Calculated properties

Formula  Symmetry  Functional  Result
A15 Mo3Ge (111) surface  -  r2SCAN  E_surf 2.76 J/m2
Ru2Bi5O12 (20-1) surface  C2/m  r2SCAN  E_surf 0.45 J/m2
Ti4SiN2  Cmcm  PBEsol+DMFT at 600 K with a fixed double counting, paramagnetic  PM-state E_gap (DMFT) 0.0 eV; m*/m_DFT from DMFT 1.18; DMFT Sommerfeld coefficient Cel/T per formula unit 10.7 mJ/(mol K²); highest DMFT-calculated instantaneous local moment along the quantization axis 1.55 Bohr magnetons; max. long-lived local moment mz (DMFT, PM phase) 0.11 Bohr magnetons
Ni3Ag3TeO8  C2/m  r2SCAN  bulk modulus 116 GPa